Calculated properties

[HSE06+D3] O in P4_2/mnm, under 8 GPa pressure: net moment = 1.0 μB per atom
[DFT (LDA)] SrPbZrVO6 in F-43m, constrained to the SrCaZrVO6 lattice: net moment = 0.1 μB per atom
[LDA (VWN)] SbNiF6 in R-3, at 6 GPa: net moment = 0.2 μB per atom
[optB88-vdW] Ir2CoPdSi2 in P3m1, under biaxial strain of -2% in the (0001) plane: net moment = 0.1 μB per atom
[DFT-r2SCAN] Ta4ReWMnFe in Pmm2: net moment = 0.1 μB per atom
[HISS] OsS2Br12 in C2/m, under 1.5 GPa pressure: net moment = 0.1 μB per atom
[optPBE-vdW] PrVOSe2 in C2/m, -1.5% biaxial strain in the (001) plane: net moment = 0.8 μB per atom
[DFT-PBEsol] Mn2RuC6As6 in P-31m (remark: not the ground state): net moment = 0.0 μB per atom
[DFT (LDA)] LaFe2Si in P6_3/mmc: net moment = 0.6 μB per atom
[WC] AlB2-type CrB2: net moment = 0.4 μB per atom
[DFT-HSE06] MnFeHfGa2 in I-4m2, on the lattice of MnFeHfSi2 (remark: doubtful: it relaxed to a cell whose proportions differ from the given one's by over 8%): net moment = 1.2 μB per atom
[DFT-PBEsol] Ba2CoPO6 in Fm-3m, constrained to the Sr2CoPO6 lattice: net moment = 0.4 μB per atom
[DFT-r2SCAN] RuCuF6 in P-31c, constrained to the RuAgF6 lattice: net moment = 0.4 μB per atom
[DFT-HSE06] U2NiZnSn2 in P-6m2: net moment = 1.1 μB per atom
[DFT-HSE06] FeRh2S4 in P-1: net moment = 0.0 μB per atom
[LDA+SOC] Sc3CrN in Pm-3m (remark: not the ground state): net moment = 0.7 μB per atom
[DFT-PBEsol] Cr4Al11 in P-1, at 8 GPa (remark: doubtful: the cells may differ in a second way, such as a distortion that only some of them made, so their differences needn't come from the stated change): net moment = 0.0 μB per atom
[DFT-PBEsol] BaYb2NiO5 in Immm, -0.75% strain applied along the [001] axis (remark: 4f moments left out): net moment = 0.1 μB per atom
[DFT-r2SCAN] RuCo5Cu2 in Immm, sheared by +1.5% between the [001] and [100] axes: net moment = 1.3 μB per atom
[DFT-HSE06] CdCrSi4O10 in P4/ncc, constrained to the MgCrSi4O10 lattice: net moment = 0.2 μB per atom
[DFT-HSE06] ordered Fe3Ga0.5In0.5 in P4/mmm (remark: doubtful: it relaxed to a cell whose proportions differ from the given one's by over 8%): net moment = 2.1 μB per atom
[optPBE-vdW] Co8InGeAl6 in Fmmm: net moment = 0.1 μB per atom
[r2SCAN-L] Ba2MnVO6 in Fm-3m, at 10 GPa (remark: doubtful): net moment = 0.2 μB per atom
[TM] LaFe3O4 in Pm-3n: net moment = 1.2 μB per atom
[DFT-PBEsol] Mo2FeB2 in P4/mbm, +1.6% biaxial strain in the (110) plane: net moment = 0.4 μB per atom
[DFT-PBEsol] Fe2Pt in C2/m, at 6 GPa: net moment = 1.9 μB per atom
[HSE06+D3(BJ)] C4H10Br2CuN10 in P-1, at 2 GPa: net moment = 0.0 μB per atom
[PBEsol+SOC] ordered Ni2Sn0.5Si0.5O4 in F-43m, up-up-down-down magnetic structure: net moment = 0.0 μB per atom
[DFT-PBEsol] Ce2CuRuSi2 in P-4m2, under biaxial strain of -1.5% in the (001) plane: net moment = 0.2 μB per atom
[HISS] PuSi2 in Cmmm: net moment = 0.0 μB per atom
[DFT-PBEsol] Mn2GeAl in P4/mmm: net moment = 0.6 μB per atom
[DFT-PBEsol] Sr2Cr3O3S2 in Pbam: net moment = 1.2 μB per atom